Simulation summary

compound & space group & system & theory & remark & result & measured \\
\hline
Cd2AsBr & I-42d & - & r2SCAN+D3(BJ) & doubtful: it includes the strain energy of another functional's geometry & formation energy from the elements -0.51 eV atom⁻¹ & - \\
SrPt$_{2}$Cu$_{3}$ & #191 & - & r2SCAN & without LO-TO splitting & ω$_{max}$(Γ) 233 cm^-1 & - \\
VNi$_{2}$Pd & #123 & - & PBEsol+DMFT & - & maximum PM-phase persistent d-shell moment 1.258 Bohr magnetons; largest instantaneous d-shell magnetic moment 2.222 Bohr magnetons; quasiparticle mass renormalization 2.014 & - \\
OsTlOCl4 & C2/m & - & SCAN+rVV10 & - & mean density of states in a window of roughly ±0.2 eV centred on E$_{F}$ 0.421 states/eV per atom & - \\
RuCoGa$_{2}$ & #12 & - & SevenNet-l3i5 (machine-learned potential) & - & volume per atom 13.1 A^3/atom & - \\
AgCuCo2O4 & P-6m2 & - & HSE06 & - & volume per atom 10.3 A^3/atom & - \\
Ra$_{3}$SrTe$_{4}$ & #65 & - & WC & - & calculated minimum direct band gap 1.740 eV & - \\
InAl$_{2}$P$_{2}$Sb & #44 & - & PBEsol & - & formation energy from the elements -0.29 eV atom⁻¹ & - \\
Sr4Cl3FAt4 & I-42m & - & r2SCAN+rVV10+SOC & - & CBM effective mass 0.26 m0 & - \\
Ag2CdGeS4 & I-4 & +2.25% biaxial strain in the (001) plane & HSE06 & - & calculated band gap 1.95 eV & unstrained Ag2CdGeS4 (orthorhombic): band gap = 2.32 eV \\
BiSb$_{3}$P$_{4}$S$_{4}$ & #1 & - & HSE06+D3(BJ) & - & calculated minimum direct band gap 1.793 eV & - \\
ZnGeTe$_{2}$ & #160 & - & r2SCAN+rVV10 & - & CBM effective mass 0.21 m0 & - \\
Nb2Co & I4/mcm & - & r2SCAN & - & volume per atom 15.4 A^3/atom & - \\
HfSiO$_{4}$ & #141 & +2% (001) biaxial strain & LDA & - & strain energy per atom 10.67 meV atom⁻¹; mean biaxial stress (tension positive) 8.171 GPa & - \\
ordered In$_{0.5}$Ga$_{0.25}$Al$_{0.25}$P & #156 & - & r2SCAN & - & volume per atom 23.0 A^3/atom & - \\
Sr$_{4}$GeSeI$_{2}$ & #10 & in the Sr$_{4}$GeTeI$_{2}$ lattice & optB88-vdW & without LO-TO splitting & ω$_{max}$(Γ) 161 cm^-1 & - \\
Li$_{2}$CdSiS$_{2}$Te$_{2}$ & #42 & - & r2SCAN+D3(BJ) & - & volume per atom 24.6 A^3/atom & - \\
In$_{2}$Al$_{5}$As$_{4}$Sb$_{3}$ & #160 & - & PBEsol & - & C$_{44}$ 25.68 GPa; isotropic Poisson ratio (VRH) 0.284; hardness (Vickers, empirical estimate) 4.355 GPa; polycrystalline longitudinal elastic wave velocity v$_{l}$ 4.593 km s⁻¹; polycrystalline transverse sound velocity 2.521 km s⁻¹; elastic-constant Debye temperature T$_{D}$ 279.2 K & - \\
Mg$_{5}$ZnO$_{6}$ & #123 & under 4.5 GPa & mBJ & - & calculated minimum direct band gap 6.100 eV & - \\
Al$_{7}$As$_{2}$Sb$_{5}$ & #160 & ε = +2% along [11-20], all other strain components zero & BEEF-vdW & - & calculated minimum direct band gap 0.363 eV & - \\
ordered Rb$_{0.5}$K$_{0.5}$LiSe & #99 & - & vdW-DF-C09 & - & formation energy from the elements -1.36 eV atom⁻¹ & - \\
HgBe$_{4}$Se$_{4}$Te & #44 & - & LAK & - & harmonic mean of the directional hole effective masses 0.427 m0 & - \\
LuFClI & #160 & - & r2SCAN+D3(BJ) & - & VRH shear modulus G 15.46 GPa; Hill-averaged Young's modulus 40.00 GPa; C$_{11}$ 107.0 GPa; C$_{12}$ 51.91 GPa; C$_{13}$ 7.57 GPa & - \\
MgAuPd2 & P4/mmm & - & PET-OMat-S (machine-learned potential) & - & VRH shear modulus G 38.35 GPa; Hill-averaged Young's modulus 104.0 GPa; C$_{11}$ 146.2 GPa; C$_{12}$ 93.82 GPa; C$_{13}$ 116.0 GPa; C$_{33}$ 152.1 GPa & - \\